## Rh<sub>2</sub>ZrSc in P4/mmm
MACE-MPA-0 (machine-learned potential) results
bulk modulus: 141 GPa

## Pt<sub>4</sub>Se<sub>3</sub>S in I-42m
DFT (PBEsol) results
bulk modulus: 125 GPa

## Ti<sub>4</sub>CSb<sub>2</sub>P in P-3m1
PET-OMat-S (machine-learned potential) results
bulk modulus: 126 GPa

## Ga2Al3P2As3 in R3m
GFN1-xTB (tight binding) results
bulk modulus: 65 GPa

## V<sub>2</sub>SnBaO<sub>8</sub> in P-3m1
DFT (PBEsol) results
bulk modulus: 72 GPa

## Zn<sub>5</sub>Mo in Cmmm
MACE-MPA-0 (machine-learned potential) results
bulk modulus: 127 GPa

## PtSrBaBr in P2<sub>1</sub>/m
DFT (PBEsol) results
bulk modulus: 33 GPa

## YIn<sub>2</sub>Sc<sub>4</sub>N<sub>7</sub> in R3m
DFT (PBEsol) results
bulk modulus: 196 GPa